Computed values

| Formula | Case | Theory | Remark | Result |
|---|---|---|---|---|
| SiH3(NMe2) adsorbed on β-Si3N4(0001) with 6.0 NH2 and 6.0 NH per nm² | 0.67 intact molecules per nm² | CCSD(T)-corrected RPA+rSE//r²SCAN+rVV10 | not checked against measurements | adsorption energy E_ads (negative = exothermic) -0.35 eV |
| B2H6 adsorbed on bare anatase TiO2(101) | coverage 0.86 per nm², intact | ωB97M-V//r²SCAN+rVV10 | not checked against measurements | adsorption energy E_ads (negative = exothermic) -0.48 eV |
| SiMe3Cl adsorbed on bare monoclinic HfO2(001) | 0.95 intact molecules per nm² | HSE06-D3//r²SCAN+rVV10 | not checked against measurements; the surface is metastable, as it has a lower form; at best metastable, as a reacted form is lower in r2SCAN+rVV10; a bond of the surface opens | adsorption energy E_ads (negative = exothermic) -1.56 eV |
| NH3 on Si(100)(2×1) with a single OH and a single H on each dimer, the OH groups aligned on one side of the row | 0.85 intact molecules per nm² | rev-vdW-DF2//r²SCAN+rVV10 | not checked against measurements | adsorption energy E_ads (negative = exothermic) -0.70 eV |
| AlMe2Cl adsorbed on hydroxylated β-Ga2O3(010), with 5.8 terminal OH and 5.8 bridging OH per nm² | 0.73 intact molecules per nm² | HSE06-D3//r²SCAN+rVV10 | not checked against measurements; counts from the monomer, though the vapour can be largely dimers | adsorption energy E_ads (negative = exothermic) -2.04 eV |
| tBuSH adsorbed on α-cristobalite SiO2(101) with 4.9 single silanols per nm² | 0.61 intact molecules per nm² | r²SCAN+rVV10 | this method missed its lab check | adsorption energy E_ads (negative = exothermic) -0.63 eV |
| AlMe2Cl adsorbed on diamond(111), with one H on each top C atom | 1.14 intact molecules per nm² | RPA@PBEsol//r²SCAN+rVV10 | not checked against measurements; counts from the monomer, though the vapour can be largely dimers | adsorption energy E_ads (negative = exothermic) -0.27 eV |
| NH2 adsorbed on the hydrogen-terminated Si0.5Ge0.5(100) surface with a (2×1) dimer reconstruction and a single H on each dimer atom | 0.82 intact molecules per nm² | RPBE-D3//r²SCAN+rVV10 | not checked against measurements; one random arrangement of the alloy; a bond of the surface opens | adsorption energy E_ads (negative = exothermic) -1.86 eV |
| WF6 adsorbed at the a-Al2O3 surface with an F density of 7.2 per nm² | 0.90 intact molecules per nm² | HSE06-D3//r²SCAN+rVV10 | not checked against measurements; one small patch, and a learned potential made the glass; the surface is metastable, as it has a lower form; a bond of the surface opens | adsorption energy E_ads (negative = exothermic) -1.90 eV |
| PhEt adsorbed on Mo(321) | PhEt: ethylbenzene | rev-vdW-DF2 | this method missed its lab check | E_ads (negative if bound) -2.62 eV; ΔEf [CH4(g)/H2(g) reference] 4.88 eV |
| Hacac* on Cu(111) | Hacac: acetylacetone (enol) | r²SCAN+rVV10//rev-vdW-DF2 | the same calculation in rev-vdW-DF2 missed its lab check | E_ads (negative if bound) -0.81 eV; E_f [CH4(g)/H2O(g)/H2(g) reference] 5.21 eV |
| SiH3N(C(CH3)(NCH(CH3)2))(CH(CH3)2) adsorbed on the Si termination of NiSi2(111) | - | optB88-vdW//rev-vdW-DF2 | the same calculation in rev-vdW-DF2 missed its lab check | E_ads (negative if bound) -0.85 eV; ΔEf [CH4(g)/NH3(g)/SiH4(g)/H2(g) reference] 5.52 eV |
| Zr(NMe2)4 adsorbed on TiN(111), with a full layer of O in the places of the next N, and H on one O in three | coverage 0.62 per nm², intact | r²SCAN+rVV10 | not checked against measurements; an idealized termination; at best metastable, as a reacted form is lower in r2SCAN+rVV10 | adsorption energy E_ads (negative = exothermic) -0.92 eV |
| CH3CH2NHCH3 on Ni(111) | - | rev-vdW-DF2 | this method missed its lab check | E_ads (negative if bound) -1.21 eV; E_f [CH4(g)/NH3(g)/H2(g) reference] 1.23 eV |
| cyclo[C(CHCH3)CHCHCHCH] ring adsorbed on Si-terminated IrSi(011) (b < a < c setting) | - | RPBE//rev-vdW-DF2 | the same calculation in rev-vdW-DF2 missed its lab check | E_ads (negative if bound) -0.73 eV; ΔEf [CH4(g)/H2(g) reference] 8.30 eV |
| OH adsorbed on bare hexagonal La2O3(0001) | 0.83 intact molecules per nm² | ωB97M-V//r²SCAN+rVV10 | not checked against measurements | adsorption energy E_ads (negative = exothermic) -1.25 eV |